Computed values

rev-vdW-DF2 gives the reaction Si(CH3)(N(C(CH3)(NCH(CH3)2))(CH(CH3)2))* → iPr-amd* + SiCH3* on Co(0001) (iPr-amd: N,N'-diisopropylacetamidinate) a Si-N distance in the transition state (breaking bond) of 2.60 Å, a magnitude of the transition state's imaginary frequency (rigid slab) of 98 cm-1, a net Bader charge on the adsorbate in the transition state of -0.01 e and a zero-point correction to the forward barrier of -0.03 eV.